Calculated properties

Task: estimate the DD-PBE0 on HSE06 geometries result for the N–N complex (N_O–N_O) in monoclinic zirconia (charge +1, spin 1/2, on the O site with 3 Zr at a mean 2.09 Å and the O site with 3 Zr at a mean 2.09 Å, about C1 symmetry, nucleus: Zr with 6 O at 2.04 to 2.30 Å and 1 N at 2.22 Å, 3.07 Å from the atom with the most spin).
Answer: C_Q(⁹¹Zr) -25.8 MHz and net spin within the atom's Voronoi cell 0.044 electrons